Calculated properties

Compound  Space group  System  Method  Result
copper  Fm-3m, #225  interstitial boron atom paired with a substitutional fluorine atom on the copper site, 108-site cell, 3.49 Å separation, no common host neighbours, B with 6 Cu neighbours  DFT-r2SCAN  excess relaxation volume of the pair over the two separated defects combined 0.4 Å³; largest displacement among the host lattice atoms 0.17 Å; B Bader charge -0.26 e; shortest boron-copper distance 1.93 Å; F Bader charge -0.75 e; shortest fluorine-copper distance 2.21 Å
Al  Fm-3m  Cu-F pair (Cu on Al's site and F off-centre on a vacant Al site), 108-site supercell, 3.28 Å apart, on lattice sites 3.99 Å apart, sharing 2 host neighbours, F beside 3 Al  DFT-r2SCAN  excess relaxation volume of the pair over the two separated defects combined 0.6 Å³; largest displacement among the host lattice atoms 0.16 Å; Cu Bader charge -0.86 e; shortest copper-aluminum distance 2.73 Å; displacement of Cu from the ideal lattice site 0.06 Å; F Bader charge -1.05 e